Simulation summary

| Formula | Case | Theory | Remark | Result |
|---|---|---|---|---|
| interstitial O2 molecule in a-InGaZnO of composition In:Ga:Zn = 2:1:3 | at a site beside a void where it rests at charge 0 as a triplet O2 molecule, with O bonded to Zn at 2.32 Å, and O bonded to Zn at 2.35 Å, Fermi level at the conduction band minimum, against O2 gas | DD-PBE0 | a learned potential made the glass; not checked against measurements, and a related check on crystals missed; without dispersion; one site in one model; includes a lasting rearrangement of the glass | formation energy (charge 0) 2.06 eV |
| c-CH2CH2CHCHCH/Ru(0001) | - | RPBE//rev-vdW-DF2 | the same calculation in rev-vdW-DF2 missed its lab check | formation energy (against CH4(g) and H2(g)) 5.51 eV |
| CCHCHCCCHO adsorbed on the Mo(111) surface | - | RPBE//rev-vdW-DF2 | the same calculation in rev-vdW-DF2 missed its lab check | formation energy (against CH4(g), H2O(g) and H2(g)) 7.38 eV |
| peroxide O-O dimer (self-trapped holes, defect charge +2) in amorphous In-Zn-O (2:1 In:Zn) | on atoms within a few Å of an O site at the top of the valence band, originally bonded to Zn at 1.89 Å, Zn at 1.90 Å, Zn at 1.94 Å, Zn at 2.02 Å, Fermi level at the conduction band minimum, against the perfect film | r²SCAN | a learned potential made the glass; not checked against measurements, and a related check on crystals missed; one site in one model; the holes would rather be in the valence band | formation energy (charge +2) 1.95 eV |
| single O2 molecule in an interstitial position in amorphous 5:1 In-Zn oxide | at a site beside a void where it rests at charge 0 as a triplet O2 molecule, with O bonded to In at 2.37 Å, In at 2.44 Å, and O bonded to no metal, Fermi level at the conduction band minimum, against O2 gas | r²SCAN | a learned potential made the glass; not checked against measurements, and a related check on crystals missed; without dispersion; one site in one model; in a larger cell the conduction band may take its electrons | formation energy (charge -2) 0.82 eV |
| interstitial F in amorphous In-Ga-Zn oxide (In:Ga:Zn = 3:1:2) | at a site where it rests at charge -1 as a fluoride ion, with F bonded to Zn at 2.06 Å, In at 2.11 Å, Fermi level at the conduction band minimum, against ½F2 | r²SCAN | a learned potential made the glass; not checked against measurements; one site in one model; includes a lasting rearrangement of the glass | formation energy (charge -1) -2.62 eV |
| CH3C(CH2)N/NiSi(111) with mixed Ni/Si termination | - | r2SCAN+rVV10//rev-vdW-DF2 | the same calculation in rev-vdW-DF2 missed its lab check | formation energy (against CH4(g), NH3(g) and H2(g)) 1.93 eV |
| interstitial F in amorphous In-Ga-Zn oxide (In:Ga:Zn = 2:3:1) | at a site where it rests at charge -1 as a fluoride ion, with F bonded to Ga at 1.90 Å, In at 2.32 Å, In at 2.39 Å, Fermi level at the conduction band minimum, against ½F2 | DD-PBE0 | a learned potential made the glass; not checked against measurements; one site in one model | formation energy (charge -1) -3.18 eV |
| Co(tmeda) adsorbed on Si-terminated CoSi2(111) | tmeda: tetramethylethylenediamine | optB88-vdW//rev-vdW-DF2 | the same calculation in rev-vdW-DF2 missed its lab check | formation energy (against Co(s), CH4(g), NH3(g) and H2(g)) 3.65 eV |
| surface-bound SiBrN(CH3)2 on silicon-terminated NbSi2(10-12) | - | RPBE//rev-vdW-DF2 | the same calculation in rev-vdW-DF2 missed its lab check | formation energy (against CH4(g), NH3(g), SiH4(g), HBr(g) and H2(g)) 0.95 eV |
| Si-terminated IrSi(011) slab (axes b < a < c) carrying adsorbed Ir(CH2CHCH2)(CH2CCH2) | - | optB88-vdW//rev-vdW-DF2 | the same calculation in rev-vdW-DF2 missed its lab check | formation energy (against Ir(s), CH4(g) and H2(g)) 5.00 eV |
| adsorbed cyclo[CCHCHCHCHCHCHCH] on the Al-terminated θ-CuAl2(001) surface | - | optB88-vdW//rev-vdW-DF2 | the same calculation in rev-vdW-DF2 missed its lab check | formation energy (against CH4(g) and H2(g)) 8.78 eV |